Computed values

compound	space group	functional	average volume per atom [Å³ per atom]
Hf$_2$Cd$_2$N	P-3m1	r²SCAN	17.6